[DFT (PBEsol)] Mg₂Pb₃S₃Se₂ in Imm2, No. 44, at 8 GPa: computed minimum direct band gap = 0.405 eV
[r2SCAN+rVV10] La4PtZn2Pd in Pmm2: volume = 26.0 Å^3/atom
[MACE-MPA-0 (machine-learned potential)] Cr₄Mo₂W in R-3m, No. 166: formation energy = 0.08 eV per atom
[r2SCAN+rVV10] TaPd5Zn4 in P4/mmm: volume = 14.2 Å^3/atom
[DFT (LDA)] C2Cl4N3As in Cmcm: mh* (harmonic average over directions) = 1.446 m0
[r2SCAN+D3(BJ)] C₁₂H₁₄N₄O₆Zn in P-1, No. 2: average electron effective mass = 1.77 m0
[PET-OMat-S (machine-learned potential)] O₆Pb₂RuTa in P4/mmm, No. 123, +2% biaxial strain in the (110) plane: volume = 13.5 Å^3/atom
[DFT (r2SCAN)] AlCuTi₄ in P4/mmm, No. 123, -0.75% biaxial strain in the (110) plane: a-axis lattice constant = 2.920 angstrom, length of lattice vector c = 11.15 angstrom, crystal density = 4.927 g/cm³, nearest-neighbor distance averaged over all atoms = 2.743 angstrom, minimum first-shell distance around Al = 2.814 angstrom, longest Al bond length in the first coordination shell = 2.920 angstrom
[DFT (r2SCAN)] GaRu₄Sc₂Sn in P4/mmm, No. 123: density of states within about 0.2 eV of the Fermi energy = 1.035 states/eV per atom
[DFT (LDA)] RbRh3O6 in C2/m: density of states within about 0.2 eV of the Fermi energy = 0.807 states/eV per atom
[hybrid DFT (HSE06)] LaNO₂Ti in Pmma, No. 51: computed minimum direct band gap = 1.810 eV
[PET-OMAD-S (machine-learned potential)] Cd2Zn2SSe3 in R3m: single-crystal elastic constant C44 = 17.65 GPa, Poisson's ratio (Voigt–Reuss–Hill average) = 0.341, polycrystalline longitudinal elastic wave velocity vl = 3.975 km s⁻¹, transverse sound velocity vt of the polycrystalline aggregate = 1.955 km s⁻¹, Debye temperature from elastic constants = 225.6 K
[DFT (LDA)] O₆PbSn₂Zr in P4mm, No. 99: mh* (harmonic average over directions) = 0.786 m0
[SevenNet-0 (machine-learned potential)] CaO₅Ti₂ in P-1, No. 2: Voigt–Reuss–Hill shear modulus = 42.24 GPa, E_Hill = 107.3 GPa, Poisson's ratio (Voigt–Reuss–Hill average) = 0.271, polycrystalline longitudinal elastic wave velocity vl = 6.191 km s⁻¹, transverse sound velocity vt of the polycrystalline aggregate = 3.472 km s⁻¹, Debye temperature from elastic constants = 492.0 K
[rev-vdW-DF2] IrPO2F6 in Cmmm (remark: doubtful: the gap is so narrow that the bands may be crossed or inverted): computed VBM–CBM gap = 0.03 eV
[DFT (LDA)] CoRu₇ in P-6m2, No. 187: net magnetization = 0.12 μ_B/atom
[HSE06@PBE] Ge₂SSe, nanosheet: electron affinity = 3.03 eV
[DFT (PBEsol)] Ag₂InSn in P2₁/m, No. 11: a-axis lattice constant = 5.692 angstrom, lattice parameter b = 4.846 angstrom, length of lattice vector c = 6.079 angstrom, crystal density = 8.918 g/cm³, nearest-neighbor distance averaged over all atoms = 2.860 angstrom, lattice angle β of the conventional cell = 93.96 °
[PET-OMAD-S (machine-learned potential)] BiTeS in C2/m, -1% biaxial strain in the (001) plane: total energy per atom referenced to zero strain = 1.060 meV atom⁻¹, average in-plane stress (tensile positive) = -0.564 GPa
[PET-OMat-S (machine-learned potential)] palmierite-type barium orthovanadate, -1% biaxial strain in the (0001) plane: total energy per atom referenced to zero strain = 1.160 meV atom⁻¹, average in-plane stress (tensile positive) = -1.124 GPa
[PET-MAD-S 1.6 (machine-learned potential)] MoSi₂W₃ in Fmm2, No. 42: formation energy = -0.19 eV per atom
[MACE-MPA-0 (machine-learned potential)] AlLaO in P4/nmm, No. 129: single-crystal elastic constant C11 = 92.21 GPa, single-crystal elastic constant C12 = 30.21 GPa, single-crystal elastic constant C13 = 32.34 GPa, single-crystal elastic constant C33 = 116.6 GPa, single-crystal elastic constant C44 = -2.37 GPa
[r2SCAN-L] Se₅V in Cmcm, No. 63, spins ferromagnetic (remark: doubtful: it includes the strain energy of another functional's geometry): formation energy = -0.37 eV per atom
[PET-MAD-S 1.6 (machine-learned potential)] CaO₆PbSn₂ in Pmm2, No. 25, at 6 GPa: volume = 13.0 Å^3/atom
[PBEsol0] Zr4Rh4SbAs3 in P-43m, -2.25% uniaxial strain along [001]: computed VBM–CBM gap = 2.15 eV
[DFT (PBEsol)] Ir3Co4 in Immm (remark: doubtful): net magnetization = 0.57 μ_B/atom
[DFT (r2SCAN)] Sr2Au3AlGe4 in P-4m2: a-axis lattice constant = 4.363 angstrom, length of lattice vector c = 11.14 angstrom, crystal density = 8.484 g/cm³, nearest-neighbor distance averaged over all atoms = 2.746 angstrom
[MACE-MPA-0 (machine-learned potential)] NaTbO2 in I41/amd: formation energy = -2.91 eV per atom
[hybrid DFT (HSE06)] Nb2CoSb in P21/m: computed VBM–CBM gap = 0.00 eV
[DD-RSH-CAM] F₃H₃Mo in R3m, No. 160: computed minimum direct band gap = 6.211 eV
[DFT (PBEsol)] Au₂SnU in R-3m, No. 166, +2.25% uniaxial strain along [1-100], other dimensions held: density of states within about 0.4 eV of the Fermi energy = 1.750 states/eV per atom, maximum local spin moment = 2.081 Bohr magnetons, total energy per atom referenced to zero strain = 5.228 meV atom⁻¹, uniaxial normal stress (compression negative) = 3.161 GPa
[r2SCANh] Cr2S2ClI in Pmm2: net magnetization = 1.00 μ_B/atom